a Ti4Ru(11-20) slab (space group R-3m) (6.6 Å film) was studied in vdW-DF, where its DOS within ~0.2 eV of E_F equals 1.577 states/eV per atom.
Within GGA-PBEsol, a TiTaMnIr(110) slab (space group F-43m) (8.7 Å film) is found to have a DOS within ~0.2 eV of E_F of 0.674 states/eV per atom.
Within LDA, CuSn2 (space group Fm-3m) (remark: doubtful) is found to have a DOS within ~0.2 eV of E_F of 0.505 states/eV per atom and an average band velocity magnitude at E_F of 10.78 10⁵ m/s.
Within r²SCAN, a Ti2TaZn(110) slab (space group P4/mmm) (6.8 Å film) (remark: doubtful: the cells may differ in a second way, such as a distortion that only some of them made, so their differences needn't come from the stated change) is found to have a DOS within ~0.2 eV of E_F of 1.217 states/eV per atom.